As$_3$CuTi$_2$ (P$\bar{4}$m2, tetragonal)
functional: DFT-r2SCAN
Ti 3d PDOS at E$_F$ (states/eV/Ti atom): 1.01
Cu 3d PDOS at E$_F$ (states/eV/Cu atom): 0.15
As 4s PDOS at E$_F$ (states/eV/As atom): 0.006
As 4p PDOS at E$_F$ (states/eV/As atom): 0.20

AgGa$_3$Ge$_2$La$_3$ (P$\bar{6}$2m, hexagonal)
functional: DFT-r2SCAN
La 5d PDOS at E$_F$ (states/eV/La atom): 0.66
La 4f PDOS at E$_F$ (states/eV/La atom): 0.082
Ag 4d PDOS at E$_F$ (states/eV/Ag atom): 0.14
Ga 4s PDOS at E$_F$ (states/eV/Ga atom): 0.091
Ga 4p PDOS at E$_F$ (states/eV/Ga atom): 0.27
Ge 4s PDOS at E$_F$ (states/eV/Ge atom): 0.023

LiSn$_3$Tb$_5$ (P6$_3$/mcm, hexagonal)
functional: DFT-r2SCAN
Tb 5d PDOS at E$_F$ (states/eV/Tb atom): 0.82
Sn 5s PDOS at E$_F$ (states/eV/Sn atom): 0.010
Sn 5p PDOS at E$_F$ (states/eV/Sn atom): 0.16

Mo$_2$Pd$_6$Pt (C2/m, monoclinic)
functional: DFT-r2SCAN
Mo 4d PDOS at E$_F$ (states/eV/Mo atom): 1.60
Pd 4d PDOS at E$_F$ (states/eV/Pd atom): 0.56
Pt 5d PDOS at E$_F$ (states/eV/Pt atom): 0.61

AuOScY$_2$ (P4/mmm, tetragonal)
functional: DFT-r2SCAN
Y 4d PDOS at E$_F$ (states/eV/Y atom): 1.04
Sc 3d PDOS at E$_F$ (states/eV/Sc atom): 1.28
Au 5d PDOS at E$_F$ (states/eV/Au atom): 0.13
O 2p PDOS at E$_F$ (states/eV/O atom): 0.018

Ge$_2$RuSc (Pbam, orthorhombic)
functional: DFT-r2SCAN
Sc 3d PDOS at E$_F$ (states/eV/Sc atom): 0.49
Ru 4d PDOS at E$_F$ (states/eV/Ru atom): 0.71
Ge 4s PDOS at E$_F$ (states/eV/Ge atom): 0.025
Ge 4p PDOS at E$_F$ (states/eV/Ge atom): 0.21

Pd$_4$Sc (Imma, orthorhombic)
functional: DFT-r2SCAN
Sc 3d PDOS at E$_F$ (states/eV/Sc atom): 0.26
Pd 4d PDOS at E$_F$ (states/eV/Pd atom): 0.51

Mg3ZrIr4 (Im-3m)
functional: DFT-r2SCAN
Zr 4d PDOS at E$_F$ (states/eV/Zr atom): 0.26
Ir 5d PDOS at E$_F$ (states/eV/Ir atom): 0.29

Rh$_6$TaZn$_5$ (Cmmm, orthorhombic)
functional: DFT-r2SCAN
Ta 5d PDOS at E$_F$ (states/eV/Ta atom): 0.32
Rh 4d PDOS at E$_F$ (states/eV/Rh atom): 0.45
Zn 3d PDOS at E$_F$ (states/eV/Zn atom): 0.016

AgCoLa$_2$N (P4/mmm, tetragonal)
functional: DFT-r2SCAN
La 5d PDOS at E$_F$ (states/eV/La atom): 0.74
La 4f PDOS at E$_F$ (states/eV/La atom): 0.097
Co 3d PDOS at E$_F$ (states/eV/Co atom): 0.65
Ag 4d PDOS at E$_F$ (states/eV/Ag atom): 0.066
N 2p PDOS at E$_F$ (states/eV/N atom): 0.085

MgZr2Ga9 (P4/mmm)
functional: DFT-r2SCAN
Zr 4d PDOS at E$_F$ (states/eV/Zr atom): 0.67
Ga 4s PDOS at E$_F$ (states/eV/Ga atom): 0.12
Ga 4p PDOS at E$_F$ (states/eV/Ga atom): 0.25

ZrAgZn (P63/mmc)
functional: DFT-r2SCAN
Zr 4d PDOS at E$_F$ (states/eV/Zr atom): 0.84
Ag 4d PDOS at E$_F$ (states/eV/Ag atom): 0.056
Zn 3d PDOS at E$_F$ (states/eV/Zn atom): 0.010

AgBa$_4$N (P2$_1$/c, monoclinic)
functional: DFT-r2SCAN
Ba 5d PDOS at E$_F$ (states/eV/Ba atom): 0.57
Ag 4d PDOS at E$_F$ (states/eV/Ag atom): 0.014
N 2p PDOS at E$_F$ (states/eV/N atom): 0.10

Ag$_2$Sc$_8$Zn (C2/m, monoclinic)
functional: DFT-r2SCAN
Sc 3d PDOS at E$_F$ (states/eV/Sc atom): 0.48
Ag 4d PDOS at E$_F$ (states/eV/Ag atom): 0.029
Zn 3d PDOS at E$_F$ (states/eV/Zn atom): 0.016

Sr2PtCu2 (Immm)
functional: DFT-r2SCAN
Sr 4d PDOS at E$_F$ (states/eV/Sr atom): 0.60
Pt 5d PDOS at E$_F$ (states/eV/Pt atom): 0.18
Cu 3d PDOS at E$_F$ (states/eV/Cu atom): 0.082

CeCoC2 (Cc)
functional: DFT-r2SCAN
Ce 5d PDOS at E$_F$ (states/eV/Ce atom): 0.29
Ce 4f PDOS at E$_F$ (states/eV/Ce atom): 1.73
Co 3d PDOS at E$_F$ (states/eV/Co atom): 0.37
C 2p PDOS at E$_F$ (states/eV/C atom): 0.077